(001) ZrTiSn surface [I4/mmm, No. 139], 7.8 Å thin film
functional: r2SCAN meta-GGA
workfunction: 3.3 eV

Au3Sb2, (0001) film, about 8 Å thick, with Pt for the outermost Au
functional: WC
workfunction: 4.8 eV

NbCuTe2 [P21/m], (001) surface, 13.8 Å film
functional: r2SCAN meta-GGA
workfunction: 4.2 eV

ZrVGe [I4/mmm], (001) surface, 14.4 Å film
functional: HSE06 hybrid DFT
workfunction: 2.9 eV

(11-20) Sr₂FeAuO₆ surface [R-3, No. 148], 8.4 Å thin film
functional: HSE06 hybrid DFT
remark: not the ground state
workfunction: 5.8 eV

(001) Pu₂Pt surface [Pnma, No. 62], 13.8 Å thin film
functional: DFT (PBEsol)
workfunction: 3.1 eV

(100) SrMg₂Ir₂ surface [I4/mmm, No. 139], 6.5 Å thin film
functional: DFT (PBEsol)
workfunction: 4.0 eV

(11-20) Ni₂In₃ surface [P-3m1, No. 164], 6.5 Å thin film
functional: HISS
workfunction: 4.5 eV

(11-20) Ag₄CuIn surface [P3m1, No. 156], 5.9 Å thin film
functional: HSE06 hybrid DFT
workfunction: 4.2 eV

(0001) TaZn₃ surface [P6₃/mmc, No. 194], 11.1 Å thin film
functional: DFT (PBEsol)
workfunction: 4.3 eV

(100) FeRhCu₂ surface [I-4m2, No. 119], 3.7 Å thin film
functional: HSE06 hybrid DFT
workfunction: 4.5 eV

HfTiV2Se8, neutral Hf-on-V antisite in a sheet, 36-atom cell
functional: r2SCAN meta-GGA
remark: doubtful
workfunction: 5.5 eV